compound	space group	theory	remark	average electron effective mass [m_0]
CaBiAsO6	P312, trigonal	BEEF-vdW	-	0.44
Ca2MgH6	P-3m1	WC	doubtful	0.44